Simulation summary

Crystal, Case, Method, Remark, Log10 of the rate constant of the reaction from the adsorbed state in s⁻¹ (250 °C)
bare Ru(0001), "reaction Hf(NMe2)4 → Hf(NMe2)3* + NMe2* (Hf(NMe2)4 = tetrakis(dimethylamido)hafnium) at a full inhibitor layer of benzaldehyde (bound by benzaldehyde → C7H5O* + ½ H2; 2.5 per nm²), 1.57 nm² cell, gas at 10 Pa", transition-state theory on rev-vdW-DF2//r²SCAN+rVV10, "not checked against measurements; an unconfirmed saddle; the inhibitors move aside, over an unknown barrier; with estimated vibrations", -11.3